First-principles data

According to DFT-r2SCAN, phosphorus substituted for silicon at the (101) twin boundary in MnP-structured NiSi (Si substitutional site, 0.3 Å off the boundary plane, 1 solute/1.01 nm²) (remark: not checked against measurements) has an impurity segregation energy with respect to a substitutional lattice site in bulk NiSi (negative if bound) of -0.17 eV.